Computed values

CdS (P63mc) (+0.5% biaxial strain in the (10-10) plane) was studied in GLLB-SC, where its average electron effective mass equals 0.17 m₀. As measured, unstrained CdS (hexagonal, P63mc) has an electron mass of 0.21 m_e. rhombohedral GeSi13 (R3m) was studied in DFT-PBE, where its average electron effective mass equals 0.27 m₀. Within DFT-PBEsol, fergusonite yttrium niobate (+2.25% uniaxial strain along [001], other dimensions held) (remark: doubtful) is found to have an average electron effective mass of 1.29 m₀. Within AM05, rhombohedral K2ClBr (R-3m) (+0.5% biaxial strain in the (0001) plane) is found to have an average electron effective mass of 0.42 m₀. Within DFT (LDA), tetragonal Ga2Sr3O5Cl2 (I4/mmm) is found to have an average electron effective mass of 0.35 m₀. Within vdW-DF-cx, trigonal Ga4TeSe3 (P3m1) (+2.4% uniaxial strain along [11-20]) (remark: doubtful: the gap is so narrow that the bands may be inverted) is found to have an average electron effective mass of 0.07 m₀. Within LAK, FeGa3 (P42/mnm) (+2.4% biaxial strain in the (001) plane, other dimensions held) is found to have an average electron effective mass of 1.19 m₀. Within DFT-PBE, trigonal Hf2PbSiO8 (P3m1) is found to have an average electron effective mass of 0.56 m₀. Within PBE+D3, RbAu2Br3 (Cmcm) is found to have an average electron effective mass of 0.44 m₀. MgZnSSe (P3m1) (-1.2% biaxial strain in the (0001) plane) was studied in DFT-PBEsol, where its average electron effective mass equals 0.15 m₀. orthorhombic lutetium tantalate (Cmmm) was studied in DFT-PBE (remark: doubtful), where its average electron effective mass equals 0.91 m₀. Within DFT-PBEsol, tetragonal scandium arsenate (I-4) (remark: doubtful) is found to have an average electron effective mass of 1.91 m₀. Within DFT-PBEsol, hexagonal Zn2ScS3F (P-6m2) (remark: doubtful) is found to have an average electron effective mass of 0.53 m₀. Within DFT-PBE, tetragonal zirconium germanate (P-4m2) is found to have an average electron effective mass of 0.26 m₀. Ag5AsS4 (Cmc21) was studied in DFT-PBEsol, where its average electron effective mass equals 0.22 m₀. monoclinic Ga6Se7 (P21/m) was studied in DFT-PBE, where its average electron effective mass equals 0.40 m₀. Within vdW-DF-C09, α-LiSiNO (-2.4% uniaxial strain along [010]) is found to have an average electron effective mass of 0.48 m₀. Within DFT (r2SCAN), B1 sodium bromide is found to have an average electron effective mass of 0.33 m₀. monoclinic BiAg2O3 (Pc) (+3.38% shear strain between [100] and [010]) was studied in DFT-PBEsol (remark: doubtful: it relaxed to a cell whose proportions differ from the given one's by over 8%), where its average electron effective mass equals 1.65 m₀. cubic Ca2KRbF6 (Fm-3m) (+2% uniaxial strain along [001]) was studied in DFT-PBE, where its average electron effective mass equals 0.54 m₀. Within DFT-PBEsol, tetragonal ZrHfPb2O6 (I4mm) (+2% biaxial strain in the (110) plane) is found to have an average electron effective mass of 0.33 m₀. Within DFT-PBE, tetragonal hafnium germanate (I41md) is found to have an average electron effective mass of 0.33 m₀. AgBiCl4 (C2/m) was studied in optB88-vdW, where its average electron effective mass equals 0.76 m₀. HfZrO4 (Pc) was studied in DFT-PBEsol (remark: doubtful), where its average electron effective mass equals 1.89 m₀.